- Cu2PdO4 (space group P-1), at 300 K: DFT (r2SCAN) 50% quantile of the κL-weighted phonon frequency distribution 77 cm^-1, 90% quantile of the κL-weighted phonon frequency distribution 191 cm^-1